Simulation summary

At the r2SCAN+rVV10 level, Br₃LiMg₃S₂ (P3m1) (spin-paired calculation) shows a mean atomic volume of 22 Å3/atom. According to DFT (HSE06), CdF₂MnO (I2₁2₁2₁) (start: HSE06) has a HSE06 starting-point band gap for G0W0 of 2.31 eV. At the PBEsol, quasi-harmonic to first order level, Ge₃Pa (Pm-3m) shows an average linear thermal expansion coefficient at 300 K (PBEsol) of 11.3 ppm/°C, a DFT-PBEsol average linear TEC in the range 300–1000 K of 11.8 ppm/°C, a Grüneisen γ (PBEsol, 300 K) of 1.81 and a PBEsol thermal pressure coefficient at 300 K of 3.92 MPa/K. At the r2SCAN+rVV10 level, OSe₂SnTh (P4/nmm) shows a ρ_calc of 7.81 g/cm^3 and an E_coh per atom of 5.71 eV/atom. According to r2SCAN+D4, CdH₄O₄Zn (P2₁) (spin-paired calculation) has a mean atomic volume of 9 Å3/atom. According to HSE, B₂Cu₂S₅Zn (P1) has a net magnetization of 0.0 μB/atom. At the r²SCAN level, As₄La₂Zn (I-4m2) shows a mean atomic volume of 24 Å3/atom. At the GGA-PBE level, ErRhZn (Pnma) shows a mean atomic volume of 19 Å3/atom.